Simulation summary

Calculations on Ba2LaTaO6 (#148) (-1% biaxial strain in the (11-20) plane) with DFT-PBEsol (remark: doubtful: the cells may differ in a second way, such as a distortion that only some of them made, so their differences needn't come from the stated change) yield a hole conductivity effective mass (directional harmonic mean) of 1.427 m_0, an elastic strain energy of 1.385 meV atom⁻¹ and a mean biaxial stress (tension positive) of -1.723 GPa.
Calculations on Sb8S9 (#166) (-2.4% uniaxial strain along [1-100]) with optPBE-vdW yield an elastic strain energy of 3.069 meV atom⁻¹ and a uniaxial stress (tension positive) of -1.526 GPa.
With DFT-r2SCAN, we obtain for SrPtCd6 (P4/mmm) (on the lattice of SrPtIn6) an average nearest-neighbor distance of 2.903 Å and an average distance from the Cd site to the atoms in its nearest-neighbour shell of 3.055 Å.
With DD-r2SCANH, we obtain for BaGa2Se4 (#66) (+2.25% biaxial strain in the (010) plane) a theoretical bandgap energy of 3.20 eV.
With vdW-DF-cx, we obtain for Sr5CaLi4 (#123) (on the lattice of Sr5CaMg4) a density of states within about 0.2 eV of the Fermi energy of 0.900 states/eV per atom.
Measurements on Xe (solid, Fm-3m) find a band gap of 9.3 eV (55 K). With HSEsol, we obtain for Xe (#225) a theoretical min. direct gap of 7.319 eV.
Calculations on Cr4AgCdSe8 (F-43m) with DFT-HSE06 yield a density of states within about 0.4 eV of the Fermi energy of 0.233 states/eV per atom, a degree of spin polarisation around EF of 39.83 % and a max. atomic spin moment ms of 3.166 μ_B.
With r2SCAN+D3(BJ), we obtain for GaSb3S3Te3 (#6) (-1.5% uniaxial strain along [010]) a lattice parameter a of 6.994 Å, a cell parameter along the b axis of 3.878 Å, a unit-cell parameter c of 10.37 Å, a crystallographic density Dx of 5.550 g/cm³, an average nearest-neighbor distance of 2.680 Å and a d_min(Te–first shell) of 2.672 Å.
With AM05, we obtain for V3Te (I-42m) (remark: doubtful: it includes the strain energy of another functional's geometry) a formation energy from the elements of 0.07 eV/atom.
Calculations on K2Au (#191) (on the lattice of K2Cu) with DFT-HSE06 yield a theoretical bandgap energy of 0.00 eV.
Calculations on Zn2CdHg2Se2Te3 (P1) (P1 order with 54% unlike pairs) with DFT-PBEsol yield a total energy with respect to the Cm configuration with 54% unlike-atom pairs of 0.504 meV atom⁻¹.
With DFT-PBEsol, we obtain for Ag2Al2S3Te (#5) a Debye temperature from elastic constants of 242.2 K.
With EAM (force field), we obtain for Mo8Pd (#139) a V/N of 15.7 Å3/atom.
With DFT-PBEsol, we obtain for FeRh3Ni3 (#107) (on the lattice of FeCo3Ni3) a density of states within about 0.2 eV of the Fermi energy of 1.460 states/eV per atom, a degree of spin polarisation around EF of -3.44 % and a max. atomic spin moment ms of 1.737 μ_B.
With HSEsol, we obtain for AuCl3 (#14) a theoretical bandgap energy of 2.54 eV.
Calculations on Fe3Co2PdNi6 (#6) with WC yield a density of states within about 0.4 eV of the Fermi energy of 1.071 states/eV per atom, a degree of spin polarisation around EF of -45.09 % and a max. atomic spin moment ms of 2.712 μ_B.
With DFT-PBEsol, we obtain for Zn2InSb2 (I4/mmm) a density of states within about 0.2 eV of the Fermi energy of 0.346 states/eV per atom and a structural energy difference relative to the P-3m1 form of 37.55 meV atom⁻¹.
When TiO2 (anatase, I41/amd) is measured, the hole mass is 0.8 m_e. Calculations on bronze-phase TiO2 with DFT-PBEsol (remark: doubtful) yield a hole conductivity effective mass (directional harmonic mean) of 3.801 m_0.
Calculations on SrFeBi2O6 (#146) (+2% uniaxial strain along [0001]) with DFT-HSE06 yield a magnetic moment of 0.40 Bohr magnetons per atom.
With DFT-PBEsol, we obtain for CaMn2C2 (#70) (spins ferromagnetic) a lattice parameter a of 6.041 Å, a cell parameter along the b axis of 8.360 Å, a unit-cell parameter c of 8.956 Å, a crystallographic density Dx of 5.110 g/cm³ and an average nearest-neighbor distance of 2.042 Å.
With r2SCAN+D3(BJ), we obtain for NbPt2Se6 (C2/m) a V/N of 22.7 Å3/atom.
Calculations on Sc5CuSe6S2 (#160) (-1% biaxial strain in the (0001) plane) with N12-SX yield a theoretical min. direct gap of 1.842 eV.
With DFT-HSE06, we obtain for Co2Al2Cu3 (#107) a density of states within about 0.2 eV of the Fermi energy of 0.239 states/eV per atom, a degree of spin polarisation around EF of -5.72 % and a max. atomic spin moment ms of 1.931 μ_B.
With OFR2, we obtain for Cs2FeSe2O6 (#166) a magnetic moment of 0.36 Bohr magnetons per atom.
With DFT-PBEsol, we obtain for Cu2AlGaO4 (#187) a V/N of 10.4 Å3/atom.
Calculations on Cs2AgRhF6 (#225) with WC (remark: doubtful) yield a hole conductivity effective mass (directional harmonic mean) of 6.223 m_0.
Calculations on SnPt2S3Se3 (P3m1) with r2SCAN+D3(BJ)-ATM yield a V/N of 21.6 Å3/atom.
Calculations on SrAuO2 (#12) (-1.5% uniaxial strain along [010], other dimensions held) with MS-B86bl yield an elastic strain energy of 2.096 meV atom⁻¹ and a uniaxial stress (tension positive) of -2.428 GPa.
Calculations on MgMn2SiO6 (R3) with DFT-PBEsol (remark: not the ground state) yield a magnetic moment of 0.80 Bohr magnetons per atom.
Calculations on LaY2O4I (#123) with DFT-r2SCAN yield an elastic tensor component C11 of 175.9 GPa, an elastic tensor component C12 of 57.85 GPa, an elastic tensor component C13 of 20.76 GPa, an elastic tensor component C33 of 78.40 GPa and an elastic tensor component C44 of -0.09 GPa.
With MACE-MPA-0 (machine-learned potential), we obtain for Mn5Ni7 (Cmmm) a bulk modulus of 111 GPa.
With DFT-HSE06, we obtain for Ni2Zn (Immm) (remark: doubtful: a missing or small moment may come from starting with too little spin, or none) a density of states within about 0.2 eV of the Fermi energy of 0.519 states/eV per atom and an average electron speed at the Fermi level of 5.410 10⁵ m/s.